Calculations on a single gold adatom on copper (111) subjected to 3% in-plane biaxial compression with r2SCAN+rVV10 (remark: not checked against measurements) yield an adatom migration barrier for hopping in the most favourable direction of 0.040 eV.
Calculations on a single Ta adatom on Au(111) under 1.5% of biaxial compression with r2SCAN+rVV10 (remark: not checked against measurements; the adatom is metastable, as it's lower once it enters or rearranges the surface) yield an adatom migration barrier for hopping in the most favourable direction of 0.049 eV and an energy barrier for the exchange mechanism with a surface atom of 0.054 eV.
Calculations on S₁ on bare wurtzite ZnO(10$\bar{1}$0) with r2SCAN+rVV10 (remark: this method missed its lab check on barriers; assumes that the spin changes freely along the path) yield an adatom migration barrier for hopping in the most favourable direction of 1.276 eV and an activation energy for adatom hopping in the second easiest direction of 1.390 eV.
With r2SCAN+rVV10, we obtain for a titanium adatom on iridium (110) (remark: this method missed its lab check on barriers; the program warned about an electronic state; the slab's magnetism may be an artefact) an adatom migration barrier for hopping in the most favourable direction of 0.425 eV, an activation energy for adatom hopping in the second easiest direction of 1.458 eV and an energy barrier for the exchange mechanism with a surface atom of 0.842 eV.
With PBEsol, we obtain for a single In adatom on monolayer h-BN (remark: the same calculation in r2SCAN+rVV10 missed its lab check on barriers) an adatom migration barrier for hopping in the most favourable direction of 0.015 eV.
With RPBE, we obtain for an isolated W adatom on Mo(110) whose top layer contains Ti at a fraction of 1/4 (remark: not checked against measurements; the added element's arrangement is assumed) an adatom migration barrier for hopping in the most favourable direction of 1.308 eV.
With r2SCAN+rVV10, we obtain for a Pt adatom on I-covered Pt(111) (θ = 0.25 ML) (remark: not checked against measurements; the adatom is metastable, as it's lower once it enters or rearranges the surface; it may sink or react before it hops; the slab's magnetism may be an artefact; the added element's arrangement is assumed) an adatom migration barrier for hopping in the most favourable direction of 0.522 eV.
With HSE06//r2SCAN+rVV10, we obtain for a single Sn adatom on bare Si(100), with buckled dimers (p(2×2)) (remark: the same calculation in r2SCAN+rVV10 missed its lab check on barriers; assumes that the spin changes freely along the path) an adatom migration barrier for hopping in the most favourable direction of 0.342 eV.
With rev-vdW-DF2, we obtain for a single C adatom on uncoated GaAs(110) (remark: the same calculation in r2SCAN+rVV10 missed its lab check on barriers; the adatom is metastable, as it's lower once it enters or rearranges the surface; it may sink or react before it hops; assumes that the spin changes freely along the path) an adatom migration barrier for hopping in the most favourable direction of 0.923 eV and an activation energy for adatom hopping in the second easiest direction of 2.243 eV.
With RPBE, we obtain for a bismuth adatom on hafnium (0001) (remark: the same calculation in r2SCAN+rVV10 missed its lab check on barriers; the slab's magnetism may be an artefact) an adatom migration barrier for hopping in the most favourable direction of 0.129 eV.
With PBEsol, we obtain for an isolated Co adatom on Al(111) whose top layer contains Ge at a fraction of 1/4 (remark: not checked against measurements; the adatom is metastable, as it's lower once it enters or rearranges the surface; functionals disagree on its spin; the added element's arrangement is assumed) an adatom migration barrier for hopping in the most favourable direction of 0.326 eV and an energy barrier for the exchange mechanism with a surface atom of 0.007 eV.
With RPBE, we obtain for a single Pd adatom on Ag(100) (remark: the same calculation in r2SCAN+rVV10 missed its lab check on barriers) an adatom migration barrier for hopping in the most favourable direction of 0.700 eV and an energy barrier for the exchange mechanism with a surface atom of 0.490 eV.